DFT results

Cu2O(100) with 5.6 bridging OH per nm² (a model of copper's native oxide) versus amorphous SiO2 with 4.1 OH per nm², initial uptake of HfCl4 after the inhibitor aniline (100 Pa; a full layer wherever it stays), precursor at 10 Pa by transition-state theory on rev-vdW-DF2//r²SCAN+rVV10 (no better than guessing on published processes) (remark: this method missed its lab check on sticking probabilities; first steps on ideal surfaces, not a film's selectivity; one patch of a glass that a learned potential made; the limits are for a further step that takes 1 s or no time; the slab has a lower form; this approach missed its lab check on selectivity) → lower bound of log10 of the oxidized-Cu-to-SiO<sub>2</sub> uptake-rate ratio at 150 °C -23.4, lower bound of log10 of the oxidized-Cu-to-SiO<sub>2</sub> uptake-rate ratio at 250 °C -19.3, lower bound of log10 of the oxidized-Cu-to-SiO<sub>2</sub> uptake-rate ratio at 350 °C -16.2, upper end of the estimated range of log10 of the oxidized Cu to SiO<sub>2</sub> uptake rate ratio at 150 °C -20.4, upper end of the estimated range of log10 of the oxidized Cu to SiO<sub>2</sub> uptake rate ratio at 250 °C -16.8, upper end of the estimated range of log10 of the oxidized Cu to SiO<sub>2</sub> uptake rate ratio at 350 °C -14.1